Computed values

HSE12 gives Nb₉Te₁₆Se₂ in No. 1 (close dopant pair) (remark: doubtful: it includes the strain energy of another functional's geometry) an interaction energy of the pair (negative for attraction) of -0.073 eV. r2SCAN+SOC predicts that W₂Ni₅Pt in No. 69 (close dopant pair) (remark: doubtful: it includes the strain energy of another functional's geometry) has an interaction energy of the pair (negative for attraction) of 0.294 eV.